| compound | symmetry | functional | remark | result |
|---|---|---|---|---|
| Ir₃MgCa₂ | P6₃/mmc, No. 194 | DFT (r2SCAN) | - | mean net atomic charge of Ca from Bader analysis 1.34 e; mean net atomic charge of Mg from Bader analysis 1.54 e; mean net atomic charge of Ir from Bader analysis -1.40 e |
| Cs2(UO2)2(SeO4)3 | P-421m | DFT (r2SCAN) | - | principal component of the electric field gradient at the uranium site 99.3 ×10²¹ V/m²; electric field gradient asymmetry η at the uranium nucleus 0.04 |
| Ga₂Y₃Si₃ | Cmcm, No. 63 | DFT (r2SCAN) | - | principal component of the electric field gradient at the gallium site -3.60 ×10²¹ V/m²; electric field gradient asymmetry η at the gallium nucleus 0.16; magnitude of CQ(Ga) 14.9 MHz; highest NQR transition frequency for Ga 7.49 MHz |
| MgSrGe₂O₆ | C2/c, No. 15 | DFT (r2SCAN) | - | me* at 2° from c 0.38 m₀; electron effective mass at 2° from the normal to the bc plane 0.42 m₀; effective mass of electrons along the crystallographic b axis 0.43 m₀ |
| SnCo | P6₃/mmc, No. 194 | DFT (r2SCAN) | - | n(Co 3d) per atom summed over filled states 7.9; band center ε_3d − EF of occupied Co states -2.13 eV; n(Sn 5s) per atom summed over filled states 1.5; band center ε_5s − EF of occupied Sn states -7.43 eV; n(Sn 5p) per atom summed over filled states 2.7; band center ε_5p − EF of occupied Sn states -3.28 eV |
| UCuCsSe₃ | Cmcm, No. 63 | r²SCAN+rVV10 | - | magnetic moment on the copper atom -0.05 μ_B; magnetic moment on the uranium atom 2.01 μ_B |
| Al₂Au₂La | P4/nmm, No. 129 | DFT (r2SCAN) | - | σ_abs/V for a small spherical nanoparticle in water at λ = 400–700 nm 23 μm²/μm³; σ_abs/V for a small spherical nanoparticle in water at λ = 700–1350 nm 6.1 μm²/μm³ |
| AuRu₃Y₄ | P4/mmm, No. 123 | DFT (r2SCAN) | - | real part of the dielectric constant at a wavelength of 633 nm -0.75; imaginary dielectric function ε2(633 nm) 12 |
| MoV₅Ge₂ | P4̄m2, No. 115 | DFT (r2SCAN) | metallic, and in good metals electrons carry most of the heat | B/G ratio 2.20; longitudinal sound velocity vL 6.63 km s⁻¹; sound velocity vT (shear mode) 3.52 km s⁻¹; mean acoustic wave velocity 3.94 km s⁻¹; TD 492 K; theoretical minimum κL 1.3 W/m·K |
| FeLaCaO₄ | C222₁, No. 20 | hybrid DFT (HSE06) | - | maximum absolute site-projected moment within Fe spheres 3.91 μ_B; maximum absolute site-projected moment within O spheres 0.12 μ_B |
| Ag₃BaS₃ | P6₃/m, No. 176 | r²SCAN+rVV10 | - | NN Ag–S separation 2.43 Å; NN Ba–S separation 3.19 Å |
| VMgNaCl₆ | P3̄1c, No. 163 | r²SCAN+U | - | average Bader volume of Na 9.6 Å3; average Bader volume of Mg 5.5 Å3; average Bader volume of V 9.3 Å3; average Bader volume of Cl 30.8 Å3 |
| OsEr₃ | Pnma, No. 62 | DFT (r2SCAN) | - | interband contribution to ε2 at 3 eV 16; interband contribution to ε2 at 5 eV 6.7 |
| Na₄TeO₅ | P1̄, No. 2 | hybrid DFT (HSE06) | - | calculated minimum direct band gap 4.17 eV; calculated E_gap with SO coupling 4.03 eV; calculated direct gap Eg,dir with spin-orbit coupling included 4.17 eV |
| Co(NO3)2·2H2O | P21/c | r²SCAN+U+rVV10 | - | conduction-band mass along the layers 7.8 m₀; m*_DOS (electrons) 7.9 m₀; electron effective density of states (Nc) at 300 K 5.6e+20 cm^-3; spacing of the two lowest conduction bands in the spin channel of the CBM 0.20 eV; mh* 12 m₀; mh* (∥ layers) 9.3 m₀ |
| Sc4Cu2In5 | P2/m | DFT (r2SCAN) | - | density of electronic states at εF 0.49 per eV per atom |
| Al₂Ni₃Y | P6/mmm, No. 191 | DFT (r2SCAN) | - | formation enthalpy -0.60 eV per atom |
| BiSr₂LiO | P4/mmm, No. 123 | DFT (r2SCAN) | - | mh* (ab plane) 0.59 m₀; mh* (∥ c) 0.057 m₀ |
| ZnNb₄Ta₃ | P4/mmm, No. 123 | DFT (r2SCAN) | - | partial DOS of Ta 5d states at EF per eV and Ta atom 1.01; partial DOS of Nb 4d states at EF per eV and Nb atom 1.12; partial DOS of Zn 3d states at EF per eV and Zn atom 0.027 |
| SnPdV₆ | Pm3̄, No. 200 | DFT (r2SCAN) | - | principal component of the electric field gradient at the vanadium site 1.68 ×10²¹ V/m²; electric field gradient asymmetry η at the vanadium nucleus 0.79; magnitude of CQ(V) 2.11 MHz; highest NQR transition frequency for V 0.421 MHz; principal component of the electric field gradient at the palladium site 2.18 ×10²¹ V/m²; electric field gradient asymmetry η at the palladium nucleus 0.00 |
| Pd₄CaP₃ | P4/mmm, No. 123 | DFT (r2SCAN) | - | incompressibility 136 GPa |
| wollastonite-1A (CaSiO₃) | - | DFT (r2SCAN) | - | 24 component of the elastic stiffness tensor in Voigt notation 3.1 GPa; 25 component of the elastic stiffness tensor in Voigt notation -2.3 GPa; 26 component of the elastic stiffness tensor in Voigt notation 2.5 GPa; 34 component of the elastic stiffness tensor in Voigt notation 3.6 GPa; 35 component of the elastic stiffness tensor in Voigt notation 11.4 GPa; 36 component of the elastic stiffness tensor in Voigt notation 2.2 GPa |
| CrBiRbCl₆ | C2, No. 5 | hybrid DFT (HSE06) | - | maximum absolute site-projected moment within Cr spheres 3.46 μ_B |
| YbLa₃O₄Se₃ | Amm2, No. 38 | DFT (r2SCAN) | - | m*_DOS (electrons) 16 m₀; electron effective density of states (Nc) at 300 K 1.5e+21 cm^-3; spacing of the two lowest conduction bands in the spin channel of the CBM 1.85 eV; mh* 1.2 m₀; mh* (DOS) 5.5 m₀; effective density of states at the valence band edge at 300 K 3.2e+20 cm^-3 |